## tetragonal LaRh5Si2 in I4/mmm
DFT (r2SCAN) results
G: 69 GPa
Young's modulus: 184 GPa

## NiAs-type RhBi in P6_3/mmc, at: M
r²SCAN, harmonic results
softest optical mode frequency at the Γ point (r2SCAN, negative for an unstable mode): 98 cm⁻¹
highest Γ-point phonon frequency without LO-TO splitting (r2SCAN): 198 cm⁻¹
DFT (r2SCAN) frequency of the lowest-lying period-doubling lattice mode (imaginary taken as negative): -19 cm⁻¹
softest unstable phonon frequency calculated with the r2SCAN functional (negative, or 0 if there is none): -19 cm⁻¹
highest phonon frequency calculated with r2SCAN: 201 cm⁻¹
DFT-r2SCAN lowest phonon wavenumber at q = M (negative for an imaginary mode): -19 cm⁻¹

## tetragonal CaCu2Sn2 in I4/mmm
DFT (r2SCAN) results
ρ: 6.29 g/cm^3
cohesive energy (E_coh): 3.58 eV atom⁻¹
DOS at the Fermi level: 0.311 per eV per atom

## TlYTe2 in R-3m
r²SCAN+rVV10 results
magnetic moment: 0.0 μ_B/atom

## rhombohedral Ca2PI in R-3m
an optimally tuned hybrid with spin-orbit coupling results
theoretical bandgap energy: 2.8 eV

## Ba2SbI in R-3m
hybrid DFT (HSE06) results
theoretical bandgap energy: 1.5 eV

## rhombohedral Sr2BiCl in R-3m
hybrid DFT (HSE06) results
theoretical bandgap energy: 1.1 eV

## orthorhombic Mg2PN3 in Cmc2_1
DFT (r2SCAN) results
high-frequency dielectric constant: 3.97
lowest optical phonon frequency ω_opt(Γ): 241 cm⁻¹
highest zone-centre vibrational frequency including the LO shift: 1123 cm⁻¹